PBEsol run on ZrNbNi12Sb2 (I4/mmm) (remark: without LO-TO splitting) finished: highest zone-center phonon = 255 cm⁻¹
PBEsol run on Ga6Au3Pd (P3m1) finished: density of states within about 0.2 eV of the Fermi level = 0.315 states/eV per atom